Computed values

PBEsol+DMFT predicts that CoIn4 [Ibam] has a largest long-lived d-shell local moment in the paramagnetic state of 0.155 μ_B, a highest instantaneous on-site magnetic moment of the d electrons of 1.377 μ_B and a quasiparticle mass enhancement of 1.218.

PBEsol+DMFT gives A15 PtCr3 [Pm-3n] a largest long-lived d-shell local moment in the paramagnetic state of 0.590 μ_B, a highest instantaneous on-site magnetic moment of the d electrons of 2.136 μ_B and a quasiparticle mass enhancement of 1.612.

PBEsol+DMFT predicts that GdCoC2 [Cc] has a largest long-lived d-shell local moment in the paramagnetic state of 0.107 μ_B, a highest instantaneous on-site magnetic moment of the d electrons of 1.415 μ_B and a quasiparticle mass enhancement of 1.206.

PBEsol+DMFT predicts that CrNiSn [F-43m] (remark: not the ground state) has a largest long-lived d-shell local moment in the paramagnetic state of 3.478 μ_B and a highest instantaneous on-site magnetic moment of the d electrons of 3.746 μ_B.

PBEsol+DMFT gives Zn12Mn [Im-3] a largest long-lived d-shell local moment in the paramagnetic state of 2.515 μ_B and a highest instantaneous on-site magnetic moment of the d electrons of 2.903 μ_B.

PBEsol+DMFT gives NiWO4 [P2/c] (+4.5% uniaxial strain along [010]) a largest long-lived d-shell local moment in the paramagnetic state of 1.861 μ_B and a highest instantaneous on-site magnetic moment of the d electrons of 1.903 μ_B.

PBEsol+DMFT gives NiIrSr [Imma] (uniaxial strain ∥ [100]: -1.6%) a largest long-lived d-shell local moment in the paramagnetic state of 0.166 μ_B, a highest instantaneous on-site magnetic moment of the d electrons of 0.974 μ_B and a quasiparticle mass enhancement of 1.450.

PBEsol+DMFT predicts that SnCrRbSe4 [P1] (P1 chemical order, 67% hetero-pairs) has a largest long-lived d-shell local moment in the paramagnetic state of 3.255 μ_B and a highest instantaneous on-site magnetic moment of the d electrons of 3.463 μ_B.